Within rev-vdW-DF2//r2SCAN+rVV10, the reaction N-H* + AlCl3 → N-AlCl2* + HCl (first ligand exchange) on NH$_2$-functionalized Si(100)-(2×1) with one NH$_2$/H pair on each dimer, identically oriented throughout the row (1.18 nm² supercell) (remark: not checked against measurements) is found to have an E$_{ads}$ before reaction (negative = bound) of -2.00 eV, a net energy change from isolated reactants to isolated products of -0.74 eV, an E(separated products) − E(separated reactants) at the best site found of -0.79 eV, a ΔE$_{rxn}$ from separated reactants to products still adsorbed on the surface of -1.11 eV and a desorption energy of the gas-phase product of 0.37 eV. An N atom (in C2H6N; bonded to 2 C, and to In of the surface) of the adsorbed product of the step Ti(NMe2)4 → Ti(NMe2)3* + NMe2* on clean InP(110) (coverage 0.68 × 10¹⁴ cm⁻²) was studied in PBEsol ΔSCF on r2SCAN+rVV10 geometries (remark: not checked against measurements; the product may have lower forms), where its N 1s binding energy minus that of N bonded to 2 C and Ti in gas-phase Ti(NMe2)4 equals -0.97 eV. Within ωB97M-V/C-PCM//B3LYP-D4, the aqueous cleavage of the Ge-O bond of Ge(GeH3)3-OGeH3 (a cluster model of germanium's native oxide) by HF (3 further explicit waters, etchant at 1 mol/L, associative path) (remark: this method missed its lab check; rough, as its top isn't a saddle) is found to have a free energy of activation ΔG$_{act}$ (25 °C, max. rise from reactants or any prior minimum) of 107.7 kJ/mol and a log10 of the Eyring rate constant per bond (s⁻¹) at 25 °C and 1 M etchant of -6.1. an unsupported (111) nanosheet comprising 6 cationic layers of m-Hf$_{0.5}$Zr$_{0.5}$O$_2$ (P21/c) (Hf and Zr in alternate planes, bare, 2 Y on Hf sites and 1 O vacancy per 49 Å² cell, dopants in the second cation layer) was studied in LDA on r2SCAN+rVV10 geometries (remark: the same calculation in r2SCAN+rVV10 missed its lab check), where its segregation energy relative to the middle of the film (negative = favorable) equals -0.561 eV per Y. polar o-phase (Pca21) Hf$_{0.5}$Zr$_{0.5}$O$_2$(001) with RuAl(110) top and bottom contacts shorted together (8 cation planes thick, ordered alloy, CsCl-type RuAl strained to the film, abrupt single-domain model, polarization referenced to cubic fluorite, 1/2 O added per outermost cation at the top interface, P pointing toward the top interface) was studied in RPBE on r2SCAN+rVV10 geometries (remark: not checked against measurements), where its Δ(E$_{CBM}$ − E$_F$) at the top interface relative to the stoichiometric termination equals -0.02 eV. Within CCSD(T) with measured sublimation enthalpies, the overall reaction WCl$_6$(g) + 3 CH$_3$CH$_2$OH(g) → W(s) + 3 CH$_3$CHO(g) + 6 HCl(g) is found to have a reaction enthalpy ΔH at T = 298 K of 2.05 eV. The complex formed by a manganese dopant on a gallium site and beryllium at an interstitial site (Mn$_{Ga}$–Be$_{i}$) in wurtzite gallium nitride (P6$_3$mc) (charge +1, spin 5/2, about Cs symmetry, nucleus: Ga with 4 N at 1.91 to 2.00 Å and 1 Be at 2.61 Å, 3.49 Å from the atom with the most spin, mean of 2 alike) was studied in DD-PBE0 on HSE06 geometries (remark: the isotropic part lacks core polarization), where its ⁶⁹Ga isotropic hyperfine coupling equals 6.72 MHz and its dipolar hyperfine coupling T(⁶⁹Ga) (A∥ = A$_{iso}$ + 2T) equals 0.63 MHz. Within ωB97M-V/SMD//B3LYP-D4, the aqueous cleavage of the Si-O bond of SiF3-OAl(OH)2(H2O) (a cluster model of a silicate of Al) by water (3 further explicit waters, in pure water, associative path) (remark: this method missed its lab check; includes the metal's uptake of water; the metal may hold too few waters; forms with a further bridge, which can be much lower, were left out) is found to have a ΔE$_{elec}$ of the product complex vs. separated reactants of -72.7 kJ/mol. Palladium at an interstitial site (Pd$_{i}$) in tetragonal lead titanate was studied in DFT-HSE06 (remark: a lower state may be missing; a further charge may be stable; a charge may not be stable; this method missed its lab check), where its q$_{max}$ (stable charge states) equals 2 e. Within one-shot HSE06 on r2SCAN+rVV10 orbitals and geometries, a free-standing (210) film of 4 cation layers cut from brookite (Pbca) TiO2 (indexed on a 9.2 × 5.4 × 5.1 Å cell, with 7 H2O taken up on each face per 73 Å² cell) (remark: the same calculation in r2SCAN+rVV10 missed its lab check) is found to have a specific surface energy (mean of both faces, relative to the crystal and free H2O at 0 K) of -0.46 J/m^2 and an integral adsorption energy per H$_2$O, starting from the uncovered film (negative for exothermic uptake) of -0.795 eV. oxygen vacancy (V_O) in amorphous indium gallium tin oxide with In:Ga:Sn = 4:1:1 (average over 3 sites with 2 In + 1 Sn around the O site, E$_F$ at the CBM, relative to ½O$_2$) was studied in DFT-HSE06 (remark: a learned potential made the glass; not checked against measurements; some of its traps are shallow in r2SCAN, and may ionise in a larger cell), where its E$_{form}$, charge state 0 equals 2.94 eV. an anatase-type TiO$_2$–SnO$_2$ superlattice with (100) stacking (2 and 1 cation planes in turn, stress-free, space group Imma, the ideal anatase cell's axes, single domain at 0 K and fixed strain) was studied in DFT (LDA) (remark: the same calculation in r2SCAN+rVV10 missed its lab check), where its mean static relative permittivity equals 34.0, its out-of-plane static relative permittivity equals 33.7, its static dielectric tensor component ε$_{aa}$ equals 33.7, its b-axis static k value equals 48.6 and its static k value in the c direction equals 19.6.